DFT results

* Sr-Ca-Zn compound Sr$_3$Ca$_3$Zn$_2$ (P2/m, no. 10): PET-OMat-S (machine-learned potential) frequency of the lowest Γ-point optical mode (negative values denote imaginary frequencies) 52.48 cm-1
* Co-Ru compound Co$_5$Ru$_4$ (I4/mmm, no. 139): PET-OMat-S (machine-learned potential) frequency of the lowest Γ-point optical mode (negative values denote imaginary frequencies) 139.3 cm-1
* GeSb$_2$S$_2$Te$_2$ (Imm2, no. 44): PET-OMAD-S (machine-learned potential) frequency of the lowest Γ-point optical mode (negative values denote imaginary frequencies) -107.7 cm-1
* manganese zirconium fluoride (MnZrF$_6$) (R-3, no. 148): PBEsol+U (remark: doubtful: it relaxed to a cell whose proportions differ from the given one's by over 8%) frequency of the lowest Γ-point optical mode (negative values denote imaginary frequencies) 109.1 cm-1